Simulation summary

hexagonal Hf₃Si₃N₈ in P6̄, #174, fixed Ge₃Si₃N₈ cell by DFT (PBEsol) -> electron effective mass m* 0.44 m_e
cubic SrCaSn₂O₆ in Fm3̄m, #225, at p = 2.5 GPa by DFT (r2SCAN) -> electron effective mass m* 0.24 m_e
BaHgGeSe4 in Ama2, +1.8% shear strain between [001] and [010] by LAK -> electron effective mass m* 0.47 m_e
tetragonal Zr₂GeSiO₈ in I4̄, #82 by DFT-LDA -> electron effective mass m* 1.63 m_e
smithsonite (ZnCO₃) in R3̄c, #167, -1.5% biaxial strain parallel to (101̄0) by mBJ -> electron effective mass m* 0.89 m_e
orthorhombic HfWO₅ in Pmm2, #25, +1% biaxial strain parallel to (001) by DFT (r2SCAN) -> electron effective mass m* 0.85 m_e
β-Sn₃N₄ by GLLB-SC -> electron effective mass m* 0.13 m_e
rhombohedral InGaAl₂O₆ in R3, #146 by revPBE -> electron effective mass m* 0.28 m_e
orthorhombic YScAlN₃ in Imm2, #44, at p = 4 GPa by SCAN (remark: doubtful) -> electron effective mass m* 0.32 m_e
TlBiSe2 in R-3m, at 6 GPa by LAK -> electron effective mass m* 0.15 m_e
spinel MgRh₂O₄ in Fd3̄m, #227 by revPBE -> electron effective mass m* 0.62 m_e
cubic LaAlO₃, +1.5% strain applied along the [110] axis by PBE+D3 -> electron effective mass m* 0.55 m_e
trigonal InGaSe₂ in P3m1, #156, +0.75% biaxial strain parallel to (0001) by optB88-vdW -> electron effective mass m* 0.08 m_e
rhombohedral In₂AlGaO₆ in R3, #146 by PBE+D3 -> electron effective mass m* 0.21 m_e
orthorhombic CaZnO₂ in Cmmm, #65 by DFT-LDA -> electron effective mass m* 0.34 m_e
monoclinic Ba₂YCu₅S₆ in C2/m, #12, +1.5% biaxial strain parallel to (100) by DFT (PBEsol) -> electron effective mass m* 0.54 m_e
trigonal B₃PAsSb in P3m1, #156 by AM05 -> electron effective mass m* 0.33 m_e
trigonal Cd₃Hg₃Be₅ZnS₁₂ in P31m, #157, -3% biaxial strain parallel to (0001) by DFT (r2SCAN) -> electron effective mass m* 0.20 m_e
YLuTa2O8 in C2 by WC (remark: doubtful) -> electron effective mass m* 1.39 m_e
monoclinic W₃MoSe₆Te₂ in Pm, #6 by PBE+D3(BJ) (remark: doubtful) -> electron effective mass m* 0.63 m_e
monoclinic SnSi₃O₈ in P2/m, #10, +1.6% biaxial strain parallel to (001) by DFT (PBE) -> electron effective mass m* 0.40 m_e
cubic KO₄I in F4̄3m, #216 by PBE+D3 -> electron effective mass m* 0.57 m_e
trigonal BaSr₂Ti₂SnO₉ in P3m1, #156 by DFT (PBE) -> electron effective mass m* 1.26 m_e
Zn2STe in P3m1 by DFT (PBEsol) (remark: doubtful: the gap is so narrow that the bands may be inverted) -> electron effective mass m* 0.12 m_e